Calculated properties

[transition-state theory on optB88-vdW//r2SCAN+rVV10] amorphous Al2O3 with 7.2 OH per nm², Mo(CO)6 adsorbed on a full inhibitor layer of butylphosphonic acid (bound by BuPO3H2 + OH* → PC4H10O3* + H2O; 5.4 per nm²), 1.11 nm² cell, gas at 10 Pa (remark: not checked against measurements; one patch of a glass that a learned potential made; the reference layer relaxed to a lower form; the slab has a lower form; with estimated vibrations): lg θeq for molecular adsorption at 250 °C, with no reactions considered = -7.2
[transition-state theory on HSE06-D3(BJ)//r2SCAN+rVV10] a-HfO2 with an OH site density of 6.7 sites/nm², HfCl4 adsorbed on a full inhibitor layer of hexanethiol (bound by HexSH + OH* → C6H13S* + H2O; 4.2 per nm²), less one molecule per cell,, 1.19 nm² surface unit cell, gas-phase pressure of 10 Pa (remark: not checked against measurements; one patch of a glass that a learned potential made; with estimated vibrations): lg θeq for molecular adsorption at 250 °C, with no reactions considered = 0.0
[transition-state theory on r2SCAN+rVV10] a-Si3N4 surface bearing 4.3 NH2 groups and 4.3 NH groups per nm², tetrakis(dimethylamido)hafnium adsorbed on a full inhibitor layer of hexafluoroacetylacetone (enol) (bound by Hhfac + NH2* → C5HO2F6* + NH3; 1.7 per nm²), less one molecule per cell,, 1.16 nm² surface unit cell, gas-phase pressure of 10 Pa (remark: not checked against measurements; one patch of a glass that a learned potential made; the slab has a lower form; with estimated vibrations): lg θeq for molecular adsorption at 250 °C, with no reactions considered = -6.1
[transition-state theory on ωB97M-V//r2SCAN+rVV10] a-SiO2 with an OH site density of 4.1 sites/nm², tricarbonyl(trimethylenemethane)ruthenium adsorbed on a full inhibitor layer of butyl(dimethylamino)dimethylsilane (bound by SiMe2(nBu)(NMe2) + H* → SiC6H15* + C2H7N; 2.1 per nm²), 1.45 nm² surface unit cell, gas-phase pressure of 10 Pa (remark: not checked against measurements; one patch of a glass that a learned potential made; the slab has a lower form; with estimated vibrations): lg θeq for molecular adsorption at 250 °C, with no reactions considered = -9.9
[transition-state theory on optB88-vdW//r2SCAN+rVV10] bare Cu(111), pentakis(dimethylamido)tantalum adsorbed on a full inhibitor layer of acetic acid (bound by AcOH → C2H3O2* + ½ H2; 6.7 per nm²), less one molecule per cell,, 1.48 nm² cell, gas at 10 Pa (remark: not checked against measurements; with estimated vibrations): lg θeq for molecular adsorption at 250 °C, with no reactions considered = -6.6
[transition-state theory on optB88-vdW//r2SCAN+rVV10] clean (100) surface of TiN, bis(dimethylamino)dimethylsilane adsorbed, 1.16 nm² surface unit cell, gas-phase pressure of 10 Pa (remark: not checked against measurements): lg θeq for molecular adsorption at 250 °C, with no reactions considered = -3.9
[transition-state theory on optB88-vdW//r2SCAN+rVV10] clean Ru(0001), HfCl4 adsorbed on a full inhibitor layer of trimethoxy(propyl)silane (bound by Si(nPr)(OMe)3 → SiC6H15O3* + ½ H2; 1.9 per nm²), 1.57 nm² surface unit cell, gas-phase pressure of 10 Pa (remark: not checked against measurements; with estimated vibrations): lg θeq for molecular adsorption at 250 °C, with no reactions considered = -3.9
[transition-state theory on rev-vdW-DF2//r2SCAN+rVV10] Cu2O(100) with 5.6 bridging OH per nm² (a model of copper's native oxide), bis(dimethylamino)dimethylsilane adsorbed, 1.43 nm² cell, gas at 10 Pa (remark: not checked against measurements): lg θeq for molecular adsorption at 250 °C, with no reactions considered = -7.6
[transition-state theory on rev-vdW-DF2//r2SCAN+rVV10] bare W(110), tetrakis(dimethylamido)hafnium adsorbed on a full inhibitor layer of butyl(dimethylamino)dimethylsilane (bound by SiMe2(nBu)(NMe2) → SiC8H20N* + ½ H2; 2.0 per nm²), 1.48 nm² cell, gas at 10 Pa (remark: not checked against measurements; with estimated vibrations): lg θeq for molecular adsorption at 250 °C, with no reactions considered = -8.3
[transition-state theory on r2SCAN+rVV10] clean Mo(110), bis(tert-butylimido)bis(dimethylamido)molybdenum adsorbed on a full inhibitor layer of butylphosphonic acid (bound by BuPO3H2 → PC4H10O3* + ½ H2; 5.9 per nm²), 1.54 nm² surface unit cell, gas-phase pressure of 10 Pa (remark: not checked against measurements; with estimated vibrations): lg θeq for molecular adsorption at 250 °C, with no reactions considered = -10.7